{"compound": "BaCaHf₂O₆", "space_group": "P4/mmm", "method": "LAK", "average electron effective mass [m₀]": 0.51}
{"compound": "NaMnAs", "space_group": "P4/nmm", "system": "-2.4% biaxial strain in the (110) plane", "method": "PBE", "remark": "doubtful: the gap is so narrow that the bands may be inverted", "average electron effective mass [m₀]": 1.61}
{"compound": "KLaMg2O4", "space_group": "P4/mmm", "system": "-3% biaxial strain in the (001) plane", "method": "PBEsol", "average electron effective mass [m₀]": 0.36}
{"compound": "In₂Al₃P₂As₃", "space_group": "R3m", "system": "ε_biax = -0.5% in the (112̄0) plane", "method": "RPBE", "average electron effective mass [m₀]": 0.09}
{"compound": "Ba2InTaO6", "space_group": "P4/mmm", "system": "-1.5% biaxial strain in the (110) plane", "method": "PBE", "average electron effective mass [m₀]": 0.44}
{"compound": "ScSb₃Se₃Te₃", "space_group": "R3m", "method": "rev-vdW-DF2", "remark": "doubtful", "average electron effective mass [m₀]": 0.16}
{"compound": "SnCdO2", "space_group": "P4mm", "method": "rVV10", "average electron effective mass [m₀]": 0.40}
{"compound": "InGaAl₄N₆", "space_group": "Cm", "method": "PBEsol", "average electron effective mass [m₀]": 0.25}
{"compound": "Ag₃Cl₂Br", "space_group": "Immm", "method": "SCAN", "average electron effective mass [m₀]": 0.26}
{"compound": "K4AsF", "space_group": "R-3m", "method": "PBEsol", "remark": "doubtful: the gap is so narrow that the bands may be inverted", "average electron effective mass [m₀]": 0.15}
{"compound": "Sb₂O₂BrI", "space_group": "P4mm", "method": "LDA", "average electron effective mass [m₀]": 0.36}
{"compound": "TiF2Cl2", "space_group": "Cmmm", "system": "-0.5% biaxial strain in the (010) plane", "method": "r2SCAN", "remark": "doubtful", "average electron effective mass [m₀]": 1.46}
{"compound": "AgInAsCl", "space_group": "I2₁2₁2₁", "system": "ε_biax = +2% in the (001) plane", "method": "PBE", "remark": "doubtful: the gap is so narrow that the bands may be inverted", "average electron effective mass [m₀]": 0.08}
{"compound": "Sn₄Ge₄SeTe₇", "space_group": "Cm", "method": "PBEsol", "remark": "doubtful: the gap is so narrow that the bands may be inverted", "average electron effective mass [m₀]": 0.25}
{"compound": "InS", "system": "sheet, on the lattice of InSe", "method": "GLLB-SC", "average electron effective mass [m₀]": 0.65}
{"compound": "As₄SSe₃I₄", "space_group": "Pm", "system": "cell parameters taken from Sb₄SSe₃I₄", "method": "LDA", "average electron effective mass [m₀]": 0.27}